First-principles data

pristine W(110), N atom (bonded to 2 C and Zr) of intact adsorbed Zr(NMe2)4, adsorbed at an areal density of 0.88/nm²
functional: r²SCAN on r²SCAN+rVV10 geometries
remark: at best metastable, as a reacted form is lower
Bader charge of N (ground state): -1.27 e

monoclinic hafnium dioxide, O-site F adjacent to Hf-site Ba, charge 0, spin 1/2, on the O site with 3 Hf at a mean 2.08 Å, about C1 symmetry, nucleus: Hf with 7 O at 1.98 to 2.36 Å, 2.27 Å from the atom with the most spin
functional: r²SCAN on HSE06 geometries
remark: this charge is never the stable one
net spin on the atom (in its Voronoi cell): -0.012 electrons

NbSi2 (P6222), B trapped at a vacancy of Si, B next to 7 Si and 5 Nb
functional: r2SCAN
Bader charge of B: -0.76 e
Bader volume of B: 11.9 Å³

ruthenium monosilicide (Pm-3m), Fe diffusing by the vacancy mechanism, substitutional on the Si site, paired with V_Si
functional: r2SCAN
Bader charge of Fe (at the transition state): 0.66 e
magnetic moment of Fe (at the transition state): 3.32 μB
relaxation volume (at the transition state): 1.8 Å³
shortest Fe-Ru distance (at the transition state): 2.32 Å

Ru(0001) slab with an ordered (2×2) overlayer of O adatoms in threefold hcp positions (¼ monolayer), O atom (bonded to N) of intact adsorbed Co(CO)3(NO), adsorbed at an areal density of 0.99/nm²
functional: r²SCAN+rVV10
bond length O-N: 1.15 Å
height above the adsorbate-free surface's top heavy atom: 3.9 Å

monoclinic ZrO2 (P21/c), C on O's site next to Sr on Zr's site, charge -2, on the O site with 4 Zr at 2.15 to 2.27 Å
functional: r2SCAN
remark: such values missed their lab check, which had only other elements
initial-state Zr 3d binding-energy shift from the perfect crystal (one atom 2.5 Å from the defect's centre): -1.26 eV
initial-state Zr 3d binding-energy shift from the perfect crystal (one atom 2.6 Å from the defect's centre): -1.15 eV
initial-state Zr 3d binding-energy shift from the perfect crystal (one atom 2.9 Å from the defect's centre): -0.51 eV

2H-MoTe2 (P63/mmc) with Tc on 4.17% of the Mo sites (5.4×10²⁰ cm⁻³), bulk layered crystal, periodic array of neutral dopants, at the undoped r2SCAN+rVV10 lattice, site symmetry mm2, no spin-orbit coupling
functional: LAK on r²SCAN+rVV10 geometries
remark: not checked against measurements; another form is close in energy, and other methods may prefer it; one dopant per cell can't show mixed charge states
number of free carriers per dopant in the host's bands: 0.00

an intermediate of the gas-phase ligand exchange Hf(N(CH3)2)4 + AlI3 → Hf(N(CH3)2)3I + Al(N(CH3)2)I2, singlet, with both the old and the new bonds, off the path
functional: PW6B95-D3(BJ)//ωB97X-D3(BJ)
remark: not checked against measurements
enthalpy at 298 K relative to the separated reactants: -205.7 kJ/mol

interstitially incorporated O2 molecule in amorphous indium-gallium oxide (In:Ga molar ratio of 3:1)
functional: DD-PBE0
remark: a learned potential made the glass; not checked against measurements, and a related check on crystals missed
standard deviation over sites beside voids of the transition level (0/-2): 0.23 eV
standard deviation over sites beside voids of the transition level (0/-1): 0.40 eV
standard deviation over sites beside voids of the transition level (-1/-2): 0.20 eV

initially bare ZrN(100) in which 4.8 N per nm² have been substituted by O, removal of one surface atom as ZrO2(g), cell area 0.84 nm²
functional: RPBE//r²SCAN+rVV10
remark: not checked against measurements; an upper bound; r2SCAN+rVV10's magnetism here may be an artefact
removal energy (at the easiest site found, with any ligands taken from the surface): 7.86 eV

a-In-Ga-O (cation ratio In:Ga = 2:1), O atom (bonded to 3 In; 2.78 Å from the defect) at an O vacancy holding two H (charge +2; as one H on metal and a hydroxyl; the missing O was bonded to 2 In and 1 Ga; nearest metals Ga at 1.9 Å, In at 2.2 Å, In at 2.2 Å, In at 3.4 Å and In at 3.7 Å)
functional: r2SCAN
remark: such values missed their lab check; a learned potential made the glass
quadrupole coupling C_Q of ¹⁷O: 3.62 MHz
field-gradient asymmetry η: 0.88

O vacancy with added 2 H near the interface of Hf0.5Zr0.5O2/SiO2 on Si(001), 0.1 Å on the Hf0.5Zr0.5O2 side of interface 2, the first interface of SiO2 with Hf0.5Zr0.5O2
functional: HSE06
remark: one site in one model; includes a wider rearrangement of the stack; not checked against measurements
binding energy (positive if bound) relative to 2 free H atoms (charge 0 before and after): 5.61 eV
binding energy (positive if bound) relative to 2 free H atoms (Fermi level at the CBM of Si): 5.61 eV

α-cristobalite SiO2(101) with 4.9 single silanols per nm², reaction O-WF5* + MeNH2 → O-WF4(NHMe)* + HF (co-reactant's ligand exchange; following O-H* + WF6 → O-WF5* + HF; the grafted W is bonded to one O of the surface), 1.63 nm² cell
functional: r²SCAN+rVV10
zero-point correction to the activation barrier (from the adsorbed state): -0.08 eV
zero-point correction to the transition-state energy (relative to the separated reactants): 0.07 eV
zero-point correction to the adsorption energy before reaction: 0.15 eV
zero-point correction to the reaction energy (from the separated reactants to the separated products): -0.06 eV

trigonal yttrium oxide fluoride, Y-site vanadium
functional: DD-RSH-CAM
remark: this method missed its lab check on levels
zero phonon line (electron capture at charge +1): 4.79 eV
relaxation energy (electron capture at charge +1): 1.81 eV
mean phonon energy (electron capture at charge +1): 84 meV
lower bound on the Huang Rhys factor (electron capture at charge +1): 21.6
classical barrier to nonradiative capture (electron capture at charge +1): 1.22 eV
emission peak if radiative (electron capture at charge +1): 2.98 eV

4H-carborundum, Si antisite on the C site adjacent to a Si antisite on the C site, 4H polytype, charge +1, Cs symmetry, local vibrational mode: the highest of 3, in a phonon gap
functional: r2SCAN
remark: its lab check passed, but had no case like this
harmonic wavenumber: 678 cm-1
harmonic wavenumber (³⁰Si in place of ²⁸Si at the defect's Si): 674 cm-1

In-Ga-Zn oxide (amorphous, 5:1:3 metal atomic ratio), O atom (bonded to 3 In; 2.71 Å from the defect) at an O vacancy holding two H (charge 0; as two H on metals; the missing O was bonded to 2 In and 2 Zn; nearest metals In at 2.1 Å, Zn at 2.3 Å, In at 2.4 Å, Zn at 2.6 Å and Zn at 3.7 Å)
functional: r2SCAN
remark: such values missed their lab check; a learned potential made the glass
quadrupole coupling C_Q of ¹⁷O: 4.30 MHz
field-gradient asymmetry η: 0.26